Calculated properties

We ran r2SCAN meta-GGA on In substituting for Zn in LaPdCuZn (R3m) (1 in 8) and found that its lattice parameter a is 4.393 Å, its lattice parameter c is 14.59 Å, its avg. dopant–NN distance (6 neighbors) is 2.685 Å and its relative variation of the volume per atom is 1.376 %.
We ran DFT (PBEsol) on rhombohedral NiPt3Co3 (R3m, no. 160) and found that its lattice parameter a is 2.645 Å and its lattice parameter c is 44.23 Å.
When Y on the Zr site (6-fold site) in hexagonal ZrO (1-in-18 replacement) is calculated with r2SCAN meta-GGA, the lattice parameter a is 5.323 Å, the lattice parameter c is 3.176 Å, the avg. dopant–NN distance (6 neighbors) is 2.321 Å and the relative variation of the volume per atom is 0.934 %.
We ran r²SCAN+rVV10 on P substituting for Se (next to 2 Pt and 1 Te) in Pt2SSe2Te (P21) (6.25% P) and found that its lattice parameter a is 5.698 Å, its unit-cell parameter b is 8.518 Å, its lattice parameter c is 5.874 Å, its avg. dopant–NN distance (3 neighbors) is 2.342 Å and its relative variation of the volume per atom is -0.868 %.